First-principles data

Compound & Space group & Case & Theory & Remark & Result \\
\hline
Suzuki-type Li$_{6}$MgBr$_{8}$ & Fm$\bar{3}$m, #225 & electron transport & r2SCAN + spin-orbit coupling & - & S (300 K, doping 1e+18 cm⁻³) -358 uV/K; S (300 K, doping 1e+19 cm⁻³) -173 uV/K; S (300 K, doping 1e+20 cm⁻³) -50 uV/K \\
LiDyGe & P$\bar{6}$2m, #189 & - & r2SCAN + spin-orbit coupling & The undoped crystal's own electrons and holes change the coefficient by 10 μV/K or more up to 10²⁰ per cm³ at 300 K, up to 10²⁰ at 600 K and up to 10²¹ at 900 K, and the second set's often at heavier doping and lower temperature too. Those values, of which some even have their sign reversed, hang on the overlap, and on giving electrons and holes the same relaxation time. r2SCAN can close a real gap. In the DFT code and without spin-orbit coupling, HSE06 gives these bands no gap & Seebeck coefficient along a at zero doping and T = 300 K 5 uV/K; Seebeck coefficient along a at zero doping and T = 600 K 25 uV/K; Seebeck coefficient along a at zero doping and T = 900 K 39 uV/K; undoped thermopower at 300 K with ∇T along c -62 uV/K; undoped thermopower at 600 K with ∇T along c -60 uV/K; undoped thermopower at 900 K with ∇T along c -53 uV/K \\